DFT results

crystal & case & theory & remark & result \\
\hline
the reaction Ir(CH2CHCHCH2)(Cp)* → Ir(cyclo[CCHCHCHCH])(CH2CHCHCH2)* + H* on Ir(111) precovered with 1.9 (Cp) per nm² & 1.61 nm² cell & harmonic transition-state theory on optB88-vdW//rev-vdW-DF2 & the same calculation in rev-vdW-DF2 missed its lab check on clean surfaces' barriers; the layer has a lower arrangement that the search missed; may be too fast, as any rise to the separated fragments isn't counted & log₁₀ of the forward rate constant k$_{f}$ (s⁻¹) at 200 °C 9.6; log₁₀ of the forward rate constant k$_{f}$ (s⁻¹) at 300 °C 10.2; log₁₀ of the forward rate constant k$_{f}$ (s⁻¹) at 400 °C 10.6 \\
reaction HI* → H* + I* on Rh(111) precovered with 1.9 (MeCp) per nm² & 1.57 nm² cell & harmonic transition-state theory on r2SCAN+rVV10//rev-vdW-DF2 & the same calculation in rev-vdW-DF2 missed its lab check on clean surfaces' barriers; a bond is so stretched that an adsorbate may be little more than its pieces; includes a transfer of charge that depends on the cell, and is probably overstated; the saddle is mainly another motion than the bond's breaking; the slab's lower magnetic state isn't used & log₁₀ of the forward rate constant k$_{f}$ (s⁻¹) at 200 °C 11.7; log₁₀ of the forward rate constant k$_{f}$ (s⁻¹) at 300 °C 11.9; log₁₀ of the forward rate constant k$_{f}$ (s⁻¹) at 400 °C 12.0 \\
Hf(NH$_{2}$)Br(ads) → HfBr(ads) + NH$_{2}$(ads) on mixed-terminated (Hf/N) HfN(100) & - & harmonic transition-state theory on r2SCAN+rVV10//rev-vdW-DF2 & the same calculation in rev-vdW-DF2 missed its lab check on barriers & log₁₀ of the forward rate constant k$_{f}$ (s⁻¹) at 200 °C -4.7; log₁₀ of the forward rate constant k$_{f}$ (s⁻¹) at 300 °C -1.7; log₁₀ of the forward rate constant k$_{f}$ (s⁻¹) at 400 °C 0.5; log10 of the backward rate constant in site⁻¹ s⁻¹ at 300 °C and unit coverages 10.2 \\
reaction Ni(tmeda)Cl2* → Ni(CH3N(CH2)CH2CH2N(CH3)CH3)Cl2* + H* on Al/Ni-terminated NiAl(110) precovered with 5.5 C2H5 per nm² & 1.64 nm² cell, tmeda: tetramethylethylenediamine & harmonic transition-state theory on rev-vdW-DF2 & this method missed its lab check on clean surfaces' barriers; the layer has a lower arrangement that the search missed; the search may have missed a lower arrangement of the layer; the barrier may be too low, as DFT didn't follow the whole path; may be too fast, as any rise to the separated fragments isn't counted & log₁₀ of the forward rate constant k$_{f}$ (s⁻¹) at 200 °C -3.7; log₁₀ of the forward rate constant k$_{f}$ (s⁻¹) at 300 °C -0.7; log₁₀ of the forward rate constant k$_{f}$ (s⁻¹) at 400 °C 1.4; log10 of the reactive sticking probability at 300 °C, assuming no blocking by the layer -9.9 \\
splitting of surface-bound N$_{2}$H$_{4}$ into 2 surface-bound NH$_{2}$ fragments on the (321) face of molybdenum already carrying 3.6 N(CH$_{3}$)$_{2}$ per square nanometer & 1.11 nm² cell & harmonic transition-state theory on RPBE//rev-vdW-DF2 & - & log₁₀ of the forward rate constant k$_{f}$ (s⁻¹) at 200 °C 9.4; log₁₀ of the forward rate constant k$_{f}$ (s⁻¹) at 300 °C 10.2; log₁₀ of the forward rate constant k$_{f}$ (s⁻¹) at 400 °C 10.7; log10 of the backward rate constant in site⁻¹ s⁻¹ at 300 °C and unit coverages -16.3 \\
reaction Ru(C2H5)Cp(CO)2* → Ru(cyclo[CCHCHCHCH])(C2H5)(CO)2* + H* on Ru(0001) precovered with 7.5 CO per nm² & 1.59 nm² cell & harmonic transition-state theory on rev-vdW-DF2 & this method missed its lab check on clean surfaces' barriers; may be too fast, as any rise to the separated fragments isn't counted & log₁₀ of the forward rate constant k$_{f}$ (s⁻¹) at 200 °C 8.3; log₁₀ of the forward rate constant k$_{f}$ (s⁻¹) at 300 °C 9.1; log₁₀ of the forward rate constant k$_{f}$ (s⁻¹) at 400 °C 9.6; log10 of the reactive sticking probability at 300 °C, assuming no blocking by the layer 0.0 \\
carbon-depositing step CCHCHCC* → CCHCHC* + C* on mixed aluminum/ruthenium-terminated RuAl(110) & - & harmonic transition-state theory on rev-vdW-DF2 & this method missed its lab check on barriers & log₁₀ of the forward rate constant k$_{f}$ (s⁻¹) at 200 °C 0.4; log₁₀ of the forward rate constant k$_{f}$ (s⁻¹) at 300 °C 2.6; log₁₀ of the forward rate constant k$_{f}$ (s⁻¹) at 400 °C 4.1; log10 of the backward rate constant in site⁻¹ s⁻¹ at 300 °C and unit coverages 0.5 \\
the reaction Zr(CH3)Cl3* + H* → ZrCl3* + CH4* on Al-terminated D023-ZrAl3(110) & - & harmonic transition-state theory on r2SCAN+rVV10//rev-vdW-DF2 & the same calculation in rev-vdW-DF2 missed its lab check on barriers & log10 of the forward rate constant in s⁻¹ at 200 °C, per site at unit coverages 2.5; log10 of the forward rate constant in s⁻¹ at 300 °C, per site at unit coverages 4.4; log10 of the forward rate constant in s⁻¹ at 400 °C, per site at unit coverages 5.8; log10 of the backward rate constant in site⁻¹ s⁻¹ at 300 °C and unit coverages 6.1 \\
adsorbed CuI splitting into Cu* and I* on the Al-terminated θ-CuAl$_{2}$ (001) facet precovered with 21.9 Cu per nm² & 1.46 nm² cell & harmonic transition-state theory on r2SCAN+rVV10//rev-vdW-DF2 & the same calculation in rev-vdW-DF2 missed its lab check on clean surfaces' barriers; the surface itself rearranges; the layer rearranges into a lower form than its reference; an adsorbed state may be short-lived; it may split as it lands; the layer has a lower arrangement that the search missed; the barrier may be far too high, as the path may not begin at the reactant's lowest pose; counts from the reactant's rearranged layer; the top may be too high, as its layer is in a higher form than the reactant's; the layer is metastable & log₁₀ of the forward rate constant k$_{f}$ (s⁻¹) at 200 °C 6.5; log₁₀ of the forward rate constant k$_{f}$ (s⁻¹) at 300 °C 7.6; log₁₀ of the forward rate constant k$_{f}$ (s⁻¹) at 400 °C 8.5 \\
reaction Al(N(CH3)2)2(Me-amd)* → Al(N(CH3)2)(Me-amd)* + N(CH3)2* on Al/Cu-terminated η2-CuAl(001) (axes b < c < a) & Me-amd: N,N'-dimethylacetamidinate & harmonic transition-state theory on RPBE//rev-vdW-DF2 & the barrier may be too low, as DFT didn't follow the whole path & log₁₀ of the forward rate constant k$_{f}$ (s⁻¹) at 200 °C 4.9; log₁₀ of the forward rate constant k$_{f}$ (s⁻¹) at 300 °C 6.4; log₁₀ of the forward rate constant k$_{f}$ (s⁻¹) at 400 °C 7.5; log10 of the backward rate constant in site⁻¹ s⁻¹ at 300 °C and unit coverages 4.8; common logarithm of the reaction probability per molecule striking the surface from the gas at 300 °C -9.6 \\
reaction Ni(EtCp)2* → Ni(EtCp)* + (EtCp)* on Ni/Si-terminated NiSi(010) (axes b < a < c) & - & harmonic transition-state theory on rev-vdW-DF2 & this method missed its lab check on barriers; DFT didn't follow the whole path & log₁₀ of the forward rate constant k$_{f}$ (s⁻¹) at 200 °C 0.2; log₁₀ of the forward rate constant k$_{f}$ (s⁻¹) at 300 °C 2.4; log₁₀ of the forward rate constant k$_{f}$ (s⁻¹) at 400 °C 4.0; log10 of the backward rate constant in site⁻¹ s⁻¹ at 300 °C and unit coverages -18.4; common logarithm of the reaction probability per molecule striking the surface from the gas at 300 °C 0.0 \\
reaction Al(CH3CH(CH2)CH3)2* + Ti(N(CH3)2)2Cl2* → Al(CH3CH(CH2)CH3)2Cl* + Ti(N(CH3)2)2Cl* on Al-terminated Al3Ti(110) & - & harmonic transition-state theory on optB88-vdW//rev-vdW-DF2 & the same calculation in rev-vdW-DF2 missed its lab check on barriers; close to its periodic image, so may depend on the cell's size; only an estimate, as no saddle converged & log10 of the forward rate constant in s⁻¹ at 200 °C, per site at unit coverages 5.8; log10 of the forward rate constant in s⁻¹ at 300 °C, per site at unit coverages 7.1; log10 of the forward rate constant in s⁻¹ at 400 °C, per site at unit coverages 7.9; log10 of the backward rate constant in site⁻¹ s⁻¹ at 300 °C and unit coverages 6.7 \\
*CH$_{3}$N(CH$_{3}$)CH$_{2}$CH$_{2}$NCH$_{2}$ → *CH$_{3}$N(CH$_{3}$)CH$_{2}$CH$_{2}$NCH + *H on Ni$_{2}$Al$_{3}$(10$\bar{1}$1) (Al-terminated) & - & harmonic transition-state theory on RPBE//rev-vdW-DF2 & - & log₁₀ of the forward rate constant k$_{f}$ (s⁻¹) at 200 °C 6.8; log₁₀ of the forward rate constant k$_{f}$ (s⁻¹) at 300 °C 7.9; log₁₀ of the forward rate constant k$_{f}$ (s⁻¹) at 400 °C 8.7; log10 of the backward rate constant in site⁻¹ s⁻¹ at 300 °C and unit coverages 6.5; common logarithm of the reaction probability per molecule striking the surface from the gas at 300 °C 0.0 \\
decomposition of SiH$_{3}$CH$_{3}$* into SiH$_{2}$CH$_{3}$* and H* over Si-terminated C54 TiSi$_{2}$(111) with N(CH$_{3}$)$_{2}$ preadsorbed at 3.7 × 10¹⁴ cm⁻² & 1.36 nm² cell & harmonic transition-state theory on optB88-vdW//rev-vdW-DF2 & the same calculation in rev-vdW-DF2 missed its lab check on clean surfaces' barriers; the barrier may be too high, as the path starts above the reactants' lowest state; the layer rearranges into a higher form than its reference, and a lower one may exist & log₁₀ of the forward rate constant k$_{f}$ (s⁻¹) at 200 °C 3.2; log₁₀ of the forward rate constant k$_{f}$ (s⁻¹) at 300 °C 4.5; log₁₀ of the forward rate constant k$_{f}$ (s⁻¹) at 400 °C 5.4; log10 of the backward rate constant in site⁻¹ s⁻¹ at 300 °C and unit coverages 6.0; log10 of the reactive sticking probability at 300 °C, assuming no blocking by the layer -7.2 \\